DFT results

r2SCAN meta-GGA run on monoclinic K2CuXeO6 (C2/m) finished: ΔH_f = -0.36 eV/atom